First-principles data

With r²SCAN+rVV10, we obtain for Cu adatom (single) on Cu(100), top layer Cu_3Si in composition (remark: the added element's arrangement is assumed) a nearest-neighbour distance to Cu at the saddle point for the most facile hop of 2.28 Å, a vertical distance above the clean surface's outermost atom at the saddle of the minimum-barrier hop of 1.83 Å, a Bader partial charge at the lowest-barrier hop's transition state of 0.04 e and an absolute Hirshfeld spin moment of the adatom at the saddle point of the easiest hop of 0.00 μ_B.